Calculated properties

- Sc₂InAlN₄ in Pm, no. 6: DFT-r2SCAN average distance from Sc to its 4 nearest neighbors 2.089 Å